Simulation summary

| crystal | case | functional | remark | energy of the heaped or upright form less the flat-lying form [eV] |
|---|---|---|---|---|
| 3-atom Ag cluster on the TiN(111) surface terminated with a monolayer of F substituting for the next N layer | without surface reaction | r²SCAN+rVV10 | this method missed its lab check; an idealized termination | -0.07 |